Calculated properties

Crystal  Case  Functional  Remark  Net Ir growth per cycle (100 °C) [atoms/nm²]  Net Ir growth per cycle (200 °C) [atoms/nm²]
thermal atomic layer deposition of iridium from Ir(cod)Cp and O2 on the Ir(100) surface  doses: 10 Pa for 2 s then 100 Pa for 10 s, with 5 s purges, cod: 1,5-cyclooctadiene  a mean-field microkinetic model on r²SCAN+rVV10//rev-vdW-DF2 (worse than guessing on published processes)  this model missed its lab check; the model has no sink for the precursor's carbon, so any that stays limits growth; no growth of Ir, with solid IrO2 favoured; that may be false, as this functional puts deposition too far uphill  0.00  0.00